* SiF3I* -> SiF2I* + F* on RhSi(011) with the MnP structure, Si-terminated, in the b < a < c setting: r2SCAN+rVV10//rev-vdW-DF2 (remark: the same calculation in rev-vdW-DF2 missed its lab check; further bonds break past the saddle) activation energy from the adsorbed reactant 0.67 eV, TS energy vs. gas-phase reactant 0.16 eV
* gas-phase dissociation EtCpH → C5H5 (SMILES [C]1=CC=CC1) + C2H5, parent molecule: 1-ethylcyclopentadiene: PBE0-D3(BJ)//ωB97X-D3(BJ) (remark: not checked against measurements) BDE at 0 K 4.43 eV